Calculated properties

We ran an index that was given by hand on D019 SnFe3 (#194) (gap: HSE06) (remark: with an index that was given by hand) and found that its mask-induced best-focus difference between two pitches is 12.8 nm, its thickness for OD 3 at 193 nm is 53 nm, its contrast of the reticle's dense line/space pattern is 92.3 %, its n (film, λ = 193 nm) is 1.07 and its thin-film extinction coefficient (k) at λ = 193 nm is 2.12.
When dehydroxylated pyrophyllite (Al2Si4O11) is calculated with HSE06, the calculated smallest direct band-gap energy E_g,dir is 6.12 eV.
We ran Boltzmann equation in r2SCAN on MgCd2O3 (Cmc21) and found that its direction-averaged lattice contribution to the thermal conductivity at 300 K from Boltzmann transport theory at the r2SCAN level is 8.68 W/(m K), its lattice thermal conductivity along the least conductive direction at 300 K (BTE, r2SCAN) is 6.68 W/(m K), its κ_L anisotropy (max/min) at 300 K from the r²SCAN phonon BTE is 1.66, its average phonon linewidth-to-frequency ratio at 300 K from the Boltzmann transport equation with r2SCAN is 1.30 % and its fraction of the phonon thermal conductivity carried by interband tunneling at 300 K (r2SCAN BTE) is 1.76 %.
When W2SiB2 (#65) is calculated with r²SCAN, the magnetic moment per atom is 0.0 μB/atom.
We ran PBEsol on CdAgCs2 (#160) and found that its resistivity of a square wire of width 8 nm at 300 K is 43.3 micro-ohm cm.
We ran r²SCAN on TiNb5C4 (C2/m) and found that its volume per atom is 13 Å³/atom.
We ran r2SCAN, of the electrons alone, at long wavelengths on HgLi2GeO4 (#121) and found that its birefringence Δn is 0.159 and its n is 2.000.
We ran r²SCAN on chalcopyrite silver gallium telluride and found that its κ_ph,a (300 K, r2SCAN BTE) is 1.74 W/(m K), its lattice thermal conductivity along the b axis at 300 K (BTE, r2SCAN) is 1.74 W/(m K), its c-axis phonon thermal conductivity κ_ph at T = 300 K (Boltzmann transport equation, r²SCAN meta-GGA) is 1.73 W/(m K), its mean free path above which phonons carry half of the heat at 300 K (Boltzmann transport, r²SCAN) is 69.9 nm, its mean κ_lat at 300 K with no phonon–isotope scattering (r2SCAN phonon BTE) is 1.74 W/(m K) and its proportion of heat-carrying phonon scattering due to four-phonon interactions in an r2SCAN BTE calculation at 300 K is 23.7 %. When it is measured, the thermal conductivity is 1 W/(m K) (chalcopyrite, 300 K).
We ran r²SCAN on the (001) surface of B-phase vanadium dioxide and found that its γ_surf is 0.6 J/m^2.
We ran HSE06 on FeWSi (#216) and found that its calculated smallest direct band-gap energy E_g,dir is 1.43 eV.
When BeZn3S4 (#160) is calculated with HSE06, the calculated smallest direct band-gap energy E_g,dir is 3.75 eV, the crystal density is 3.73 g/cm3 and the energy above the convex hull of competing phases is 45 meV per atom.
We ran r2SCAN+rVV10 on PmSe (#225) (remark: 4f moments left out) and found that its magnetic moment per atom is 0.0 μB/atom.
When ordered Ba0.5Sr0.5TiO3 (#123) (wavelength: 589) is calculated with HSE06 with independent particles, at 589 nm, the refractive index n at 589 nm from the HSE06 band structure (below the direct band gap) is 2.28 and the HSE06 birefringence at 589 nm (if below the direct band gap) is 0.003.
When inverse spinel magnesium gallate (#74) is calculated with HSE06 with spin-orbit coupling, the m*_DOS,e (n side) is 0.30 mₑ and the calculated minimum direct gap minus fundamental gap is 0.00 eV.
We ran HISS on ordered Mg0.5Cd0.25Zn0.25O (#121) and found that its calculated bandgap energy E_g from HISS is 3.87 eV and its calculated excess of the smallest direct bandgap over the fundamental bandgap at the HISS level is 0.00 eV.
When NdBrF2 (#166) is calculated with r2SCAN+rVV10, the crystal density is 5.73 g/cm3 and the energy above the convex hull of competing phases is -14 meV per atom.
We ran r2SCAN+rVV10 on ordered Cd0.2Zn0.8Te0.8S0.2 (#82) and found that its magnetic moment per atom is 0.0 μB/atom.
We ran PBEsol on the (113) surface of PdHf2Sb3 (#115) and found that its γ_surf is 1.1 J/m^2.
We ran HSE06 on ZnAlSbTe (R3m) and found that its HSE06 lattice thermal conductivity in the a direction at 300 K from the phonon BTE is 16.05 W/(m K), its κ_lat along the b axis at 300 K from the phonon Boltzmann equation in HSE06 is 16.05 W/(m K), its lattice thermal conductivity along the c axis at 300 K (BTE, HSE06) is 14.23 W/(m K), its Λ_50 at 300 K (phonon BTE, HSE06) is 93.5 nm, its average isotopically pure lattice thermal conductivity at 300 K (BTE, HSE06) is 16.05 W/(m K) and its 4ph share of the total scattering rate of heat-carrying phonons at 300 K (HSE06 phonon BTE) is 14.8 %.
When Sn4NaSe5 (#87) is calculated with r2SCAN+rVV10, the r2SCAN full-QHA average linear CTE at 300 K is 41.5 ppm/°C, the fraction of the positive contribution to thermal expansion canceled by modes with negative Grüneisen parameters at 300 K (r2SCAN) is 0.00 % and the Eα² at 300 K (Young's modulus E, mean linear CTE α from dispersion-corrected r2SCAN) is 47.1 J/(m³ K²).
When MgGaAlTe4 (I-4) is calculated with a calculation of effective masses (r2SCAN on HSE06's structure, without spin-orbit coupling), the energy of the lowest opposite-spin conduction state above the conduction band minimum is 0.00 eV, the splitting between the lowest and next conduction bands at the conduction band minimum is 0.99 eV, the minimum splitting between the top two valence bands near the VBM is 0.00 eV, the smallest principal effective mass of holes is 0.91 mₑ, the m_h* along the heaviest direction is 1.08 mₑ and the abs(E_v↑ − E_v↓) is 0.00 eV.
When Mg3MnO4 (Cmmm) is calculated with r2SCAN+U, the volume per atom is 10 Å³/atom.
When YHfNi (P4/nmm) is calculated with r2SCAN+rVV10, the principal plasma energy ratio ħω_p,mid/ħω_p,max is 1, the flat-surface absorptance averaged over the solar spectrum is 50 %, the visible light transmittance of a film 10 nm thick is 28 %, the −ε_1/ε_2 at 633 nm is 0.00, the 633 nm reflectivity is 49 % and the difference in reflectivity between polarization directions at a wavelength of 633 nm is 1 points.
We ran r²SCAN on HfZrIr2 (Pm) (no spin) and found that its volume per atom is 18 Å³/atom.